Calculated properties

compound, space group, system, method, result
orthorhombic MoIrSi, "Pnma, orthorhombic", -, r²SCAN, lattice parameter along the a axis 6.209 Å; b lattice parameter 3.854 Å; c 7.079 Å
rhombohedral CdHgO2 (11-20), "R-3m, rhombohedral", slab thickness = 7.0 Å, r²SCAN, ionization potential 5.7 eV